{"formula": "Ti₂SrBaO₆", "sg": "P4mm, tetragonal", "case": "neutral oxygen-site vacancy (site 4 of 4), 30-atom supercell", "xc": "DFT-PBE", "remark": "doubtful: the moment doesn't fit the electron count, so bands are partly filled on this k-mesh", "total spin magnetic moment of the cell [μ_B]": 1.019, "largest single-site spin moment (m_max) [μ_B]": 0.091}
{"formula": "Sn₂GeSi₃N₈", "sg": "Pm, monoclinic", "case": "neutral hydrogen in an interstitial position, 28-atom supercell", "xc": "DFT-PBE", "total spin magnetic moment of the cell [μ_B]": 0.958, "largest single-site spin moment (m_max) [μ_B]": 0.136}
{"formula": "Al₂MnTe₄", "sg": "Fmm2, orthorhombic", "case": "chromium substituting for manganese, on 1 of 4 sublattice sites", "xc": "DFT-PBEsol", "total spin magnetic moment of the cell [μ_B]": 1, "largest single-site spin moment (m_max) [μ_B]": 4.096}
{"formula": "Al₂InScO₆", "sg": "R3, rhombohedral", "case": "tin substituting for aluminum (site 1 of 2), on 1 of 8 sublattice sites", "xc": "DFT-PBEsol", "remark": "doubtful", "total spin magnetic moment of the cell [μ_B]": 0.015, "largest single-site spin moment (m_max) [μ_B]": 0.000}
{"formula": "ordered Cd₀.₄Zn₀.₆Te", "sg": "I4̄m2, tetragonal", "case": "iodine substituting for tellurium (site 2 of 3), dopant: I, 20%", "xc": "DFT (LDA)", "remark": "doubtful", "total spin magnetic moment of the cell [μ_B]": 0.000, "largest single-site spin moment (m_max) [μ_B]": 0.000}
{"formula": "GaSe", "sg": "P-6m2", "case": "neutral F interstitial, 32-atom cell", "xc": "rSCAN", "remark": "doubtful", "total spin magnetic moment of the cell [μ_B]": 0.222, "largest single-site spin moment (m_max) [μ_B]": 0.019}
{"formula": "TiHfGe₂O₈", "sg": "I4̄m2, tetragonal", "case": "antimony substituting for germanium (site 1 of 2), on 1 of 4 sublattice sites", "xc": "SCAN", "remark": "doubtful: the moment doesn't fit the electron count, so bands are partly filled on this k-mesh", "total spin magnetic moment of the cell [μ_B]": 0.778, "largest single-site spin moment (m_max) [μ_B]": 0.150}
{"formula": "C", "sg": "C2/m, monoclinic", "case": "neutral carbon vacancy (site 1 of 2), 36-atom supercell", "xc": "rev-vdW-DF2", "remark": "doubtful: the moment doesn't fit the electron count, so bands are partly filled on this k-mesh", "total spin magnetic moment of the cell [μ_B]": 0.947, "largest single-site spin moment (m_max) [μ_B]": 0.143}
{"formula": "NiMnCl₄", "case": "indium substituting for manganese in a sheet, dopant: In, 16.7%", "xc": "DFT-PBEsol", "total spin magnetic moment of the cell [μ_B]": 36, "largest single-site spin moment (m_max) [μ_B]": 4.289}
{"formula": "ordered In₀.₅Al₀.₅N", "sg": "P3m1, trigonal", "case": "neutral nitrogen-site vacancy (next to 3 Al and 1 In), biaxially strained by +1.5% in the (0001) plane (ordered-cell indices), supercell of 36 atoms", "xc": "DFT-PBE", "remark": "doubtful", "total spin magnetic moment of the cell [μ_B]": 0.404, "largest single-site spin moment (m_max) [μ_B]": 0.009}
{"formula": "NaSbTe2", "sg": "R-3m", "case": "neutral Cu interstitial, 28-atom cell", "xc": "LAK", "remark": "doubtful", "total spin magnetic moment of the cell [μ_B]": 0.250, "largest single-site spin moment (m_max) [μ_B]": 0.015}
{"formula": "LiNbF6", "sg": "R-3", "case": "neutral Li vacancy, 32-atom cell", "xc": "DFT-PBE", "total spin magnetic moment of the cell [μ_B]": 1, "largest single-site spin moment (m_max) [μ_B]": 0.087}
{"formula": "ordered Mg₀.₅Zn₀.₅O", "sg": "R3̄m, rhombohedral", "case": "neutral zinc-site vacancy, 52-atom supercell", "xc": "DFT-r2SCAN", "remark": "doubtful", "total spin magnetic moment of the cell [μ_B]": 1.993}
{"formula": "KFeS2", "sg": "C2/c", "case": "Se substituting for S, 1 in 16", "xc": "DFT-PBE", "remark": "doubtful", "total spin magnetic moment of the cell [μ_B]": 0.000}
{"formula": "SnZnO₃", "sg": "R32, rhombohedral", "case": "aluminum substituting for tin, on 1 of 8 sublattice sites", "xc": "DFT-PBE", "remark": "doubtful: the moment doesn't fit the electron count, so bands are partly filled on this k-mesh", "total spin magnetic moment of the cell [μ_B]": 0.890, "largest single-site spin moment (m_max) [μ_B]": 0.075}
{"formula": "ordered Hf₀.₂₅Ti₀.₇₅O₂", "sg": "C222, orthorhombic", "case": "phosphorus substituting for oxygen (site 1 of 3), on 1 of 24 sublattice sites", "xc": "DFT-PBEsol", "total spin magnetic moment of the cell [μ_B]": 1, "largest single-site spin moment (m_max) [μ_B]": 0.295}
{"formula": "Al₃YO₆", "sg": "C2/m, monoclinic", "case": "neutral aluminum-site vacancy (6-fold site), 30-atom supercell", "xc": "DFT-PBEsol", "total spin magnetic moment of the cell [μ_B]": 3, "largest single-site spin moment (m_max) [μ_B]": 0.250}
{"formula": "GaIn₃Se₂S₂", "sg": "P3m1, trigonal", "case": "iodine substituting for sulfur (site 1 of 2), dopant: I, 12.5%", "xc": "PBEsol0", "remark": "doubtful", "total spin magnetic moment of the cell [μ_B]": 0.000, "largest single-site spin moment (m_max) [μ_B]": 0.000}
{"formula": "ordered AlP₀.₅As₀.₅", "sg": "R3m, rhombohedral", "case": "neutral aluminum-site vacancy (next to 1 As and 3 P), 28-atom supercell", "xc": "DFT (LDA)", "remark": "doubtful: the moment doesn't fit the electron count, so bands are partly filled on this k-mesh", "total spin magnetic moment of the cell [μ_B]": 1.71, "largest single-site spin moment (m_max) [μ_B]": 0.120}
{"formula": "TiSnBa₂O₆", "sg": "Amm2, orthorhombic", "case": "neutral barium-site vacancy, 30-atom supercell", "xc": "HSEsol", "remark": "doubtful", "total spin magnetic moment of the cell [μ_B]": 2}
{"formula": "MoCaO₄", "sg": "I4₁/a, tetragonal", "case": "tantalum substituting for molybdenum, dopant: Ta, 10%", "xc": "DFT (LDA)", "total spin magnetic moment of the cell [μ_B]": 1, "largest single-site spin moment (m_max) [μ_B]": 0.093}
{"formula": "Al₂FeF₉", "sg": "P3̄m1, trigonal", "case": "tin substituting for aluminum, dopant: Sn, 16.7%", "xc": "DFT-PBE", "total spin magnetic moment of the cell [μ_B]": 14, "largest single-site spin moment (m_max) [μ_B]": 4.018}
{"formula": "ZrO₂", "sg": "P3̄m1, trigonal", "case": "nitrogen substituting for oxygen, dopant: N, 16.7%", "xc": "DFT (LDA)", "total spin magnetic moment of the cell [μ_B]": 1, "largest single-site spin moment (m_max) [μ_B]": 0.570}
{"formula": "In5Al3P7As", "sg": "Cm", "case": "Pb substituting for In (site 1 of 4), 20% Pb", "xc": "DFT-PBEsol", "remark": "doubtful", "total spin magnetic moment of the cell [μ_B]": 0.228, "largest single-site spin moment (m_max) [μ_B]": 0.029}
{"formula": "Al₆P₅As", "sg": "P3m1, trigonal", "case": "neutral phosphorus-site vacancy (site 2 of 5), 36-atom supercell", "xc": "DFT-r2SCAN", "remark": "doubtful", "total spin magnetic moment of the cell [μ_B]": 1}
{"formula": "FeNiSb", "sg": "R3m, rhombohedral", "case": "neutral iron-site vacancy, 24-atom supercell", "xc": "DFT-r2SCAN", "total spin magnetic moment of the cell [μ_B]": 3.95, "largest single-site spin moment (m_max) [μ_B]": 3.317}
{"formula": "M'-TaYO₄", "sg": "P2/c, monoclinic", "case": "nitrogen substituting for oxygen (4-fold site), on 1 of 16 sublattice sites", "xc": "DFT-PBE", "total spin magnetic moment of the cell [μ_B]": 1, "largest single-site spin moment (m_max) [μ_B]": 0.473}
{"formula": "Ge₂SiN₄", "sg": "Cc, monoclinic", "case": "neutral native nitrogen interstitial, 28-atom supercell", "xc": "DFT-PBE", "total spin magnetic moment of the cell [μ_B]": 1}
{"formula": "Pb₃EuTe₄", "sg": "Pm3̄m, cubic", "case": "antimony substituting for tellurium (next to 6 Pb), dopant: Sb, 25%", "xc": "DFT-PBE", "remark": "doubtful", "total spin magnetic moment of the cell [μ_B]": 6.467, "largest single-site spin moment (m_max) [μ_B]": 6.510}
{"formula": "TiZrPb₂O₆", "sg": "P4mm, tetragonal", "case": "nitrogen substituting for oxygen (next to 1 Zr), on 1 of 24 sublattice sites", "xc": "DFT-PBE", "remark": "doubtful: the moment doesn't fit the electron count, so bands are partly filled on this k-mesh", "total spin magnetic moment of the cell [μ_B]": 0.704, "largest single-site spin moment (m_max) [μ_B]": 0.357}
{"formula": "HfSiC₂", "sg": "Cm, monoclinic", "case": "scandium substituting for hafnium (site 4 of 5), dopant: Sc, 10%", "xc": "WC", "remark": "doubtful", "total spin magnetic moment of the cell [μ_B]": 0.123, "largest single-site spin moment (m_max) [μ_B]": 0.030}
{"formula": "Al6P2AsSb3", "sg": "Pmm2", "case": "neutral Sb vacancy (site 3 of 3), 48-atom cell", "xc": "PW91", "remark": "doubtful: the moment doesn't fit the electron count, so bands are partly filled on this k-mesh", "total spin magnetic moment of the cell [μ_B]": 0.834, "largest single-site spin moment (m_max) [μ_B]": 0.046}